amorphous SiO2 with 4.1 OH per nm², H2O adsorbed on a full inhibitor layer of pivalic acid (bound by tBuCOOH + OH* → C5H9O2* + H2O; 2.8 per nm²), 1.45 nm² cell by r²SCAN+rVV10 (remark: one patch of a glass that a learned potential made; the slab has a lower form) -> d_min(H_molecule–O_surface) 1.99 Å, net Bader charge of the adsorbed molecule 0.00 e